DFT results

1. FePtNi₄ (C2/m, no. 12), +5.4% shear strain between [001] and [010]: BEEF-vdW net spin moment 0.94 μB per atom
2. HfV3O8 (C2/m): DFT-PBEsol net spin moment 0.25 μB per atom
3. RuMn₂Al₃ (P4/mmm, no. 123): MVS net spin moment 1.04 μB per atom
4. Mn₂RuGa (P4/mmm, no. 123), at 2 GPa: SCAN net spin moment 0.00 μB per atom; vs expt.: Mn2RuGa (C1b, F-43m): saturation moment per atom = 0.1 μB (cubic film)
5. FeCuSbAsO₆ (R3, no. 146): PBEsol+SOC net spin moment 0.30 μB per atom
6. BiTiF6 (R-3): hybrid DFT (HSE06) net spin moment 0.12 μB per atom
7. Co₃Au₃Sn₂ (Pm, no. 6), -2% uniaxial strain along [010]: hybrid DFT (HSE06) net spin moment 0.00 μB per atom
8. Ti₃VO₈ (Immm, no. 71), +0.75% biaxial strain in the (100) plane: DFT (r2SCAN) net spin moment 0.08 μB per atom
9. TaRuCoGa (F-43m, no. 216), +2% biaxial strain in the (111) plane: hybrid DFT (HSE06) net spin moment 0.25 μB per atom
10. ScMnCl₅ (C2/c, no. 15), spins up-down-up-down: BEEF-vdW net spin moment 0.00 μB per atom
11. manganese sulfide (MnS) (P4₂/mnm, no. 136), at 5 GPa: mTASK net spin moment 0.00 μB per atom
12. Cu₂SnSiF₁₂ (P-1, no. 2): DFT-PBEsol net spin moment 0.12 μB per atom
13. Cu₂GaMnSe₄ (I-42m, no. 121): MS-PBEl net spin moment 0.50 μB per atom
14. MnPtS₂ (R-3m, no. 166), spins ferromagnetic: DFT-PBEsol net spin moment 0.47 μB per atom
15. FeRhPd₂ (P4/mmm, no. 123), spins up-up-down: SCAN+rVV10 net spin moment 0.41 μB per atom
16. FeRh₂In (Pm-3m, no. 221): DFT-PBEsol net spin moment 1.04 μB per atom
17. AgMnSnSe₄ (Imma, no. 74): AM05 net spin moment 0.37 μB per atom
18. VNb₂S₃Se₃ (P3m1, no. 156): r2SCAN+D3(BJ) net spin moment 0.13 μB per atom
19. Mn₃ZnGe₂ (P6/mmm, no. 191): DFT (LDA) net spin moment 0.00 μB per atom
20. Zn₃MnO₄ (Pmmm, no. 47): TASK net spin moment 0.00 μB per atom
21. Co₃GeSi (Cmcm, no. 63), -1.6% biaxial strain in the (001) plane: AM05 net spin moment 0.25 μB per atom
22. Co₃CuNi₄ (P4/mmm, no. 123): DFT-PBEsol net spin moment 0.92 μB per atom
23. CuMn₂InTe₄ (I-42m, no. 121): DFT (r2SCAN) net spin moment 0.00 μB per atom
24. Ti5Co3 (P4/mmm): DFT (LDA) (remark: doubtful: the result may owe much to the strain of another method's geometry) net spin moment 0.04 μB per atom
25. Ta₃NbW₂Co₂ (Pmm2, no. 25), on the lattice of Ta3NbW2Ru2: HSE12s net spin moment 0.32 μB per atom
26. RuNi2Pt2Pd (P4/mmm), -2% biaxial strain in the (001) plane: HSEsol net spin moment 0.53 μB per atom
27. Ca₂MnN₃ (P-1, no. 2): hybrid DFT (HSE06) net spin moment 0.00 μB per atom
28. HfTi2Cr2N5 (R-3m): hybrid DFT (HSE06) (remark: not the ground state) net spin moment 0.53 μB per atom
29. Ni₃In (Pm-3m, no. 221), +1.5% shear strain between [001] and [110]: DFT (r2SCAN) net spin moment 0.23 μB per atom
30. NpGa₂ (Fd-3m, no. 227): PBEsol+SOC net spin moment 1.23 μB per atom
31. Co₆Al₅Si (Cmmm, no. 65): TM net spin moment 0.14 μB per atom
32. Fe2Co2Pd5Au3 (Cm): DFT (r2SCAN) net spin moment 1.03 μB per atom